With SG4, we obtain for Pb incorporated on the In sublattice in Hf-In compound Hf5In2 (space group P-1) (substitution level 1/8) (remark: doubtful: it includes the strain energy of another functional's geometry) a substitution energy E_sub of 0.3 eV.